Simulation summary

When HfAlC2 (P4/mmm) (+2.4% uniaxial strain along [001], other dimensions held) is calculated with r²SCAN, the lowest optical phonon frequency at Γ (imaginary shown as negative) is 150.7 cm⁻¹.
When ScZrGa intermetallic (I4mm) (in the ScZrAl lattice) is calculated with HSE06, the density of states within about 0.2 eV of the Fermi energy is 0.515 states/eV per atom and the average electron speed at the Fermi level is 4.433 10⁵ m/s.